First-principles data

crystal; space group; method; calculated band gap [eV]
HfTaB4; Immm; r2SCAN; 0.00